Simulation summary

Calculations on the reaction [C5H9O2]* + HfCl4 → Cl* + [C5H9O2]HfCl3* at a full inhibitor layer of pivalic acid (bound by tBuCOOH → C5H9O2* + ½ H2; 3.8 per nm²), less one molecule per cell, on clean (0001) surface of ruthenium (1.57 nm² cell) with r2SCAN+rVV10 (remark: not checked against measurements; other bonds change too) yield a reaction energy (from the separated reactants to the adsorbed products) of -2.76 eV. Calculations on the reaction CF3C2H4SH → C3H4F3S* + H* (by C-H scission) on bare Mo(110) (1.12 nm² cell) with optB88-vdW//r2SCAN+rVV10 (remark: not checked against measurements) yield a reaction energy (from the separated reactants to the adsorbed products, with the surface annealed) of -1.96 eV.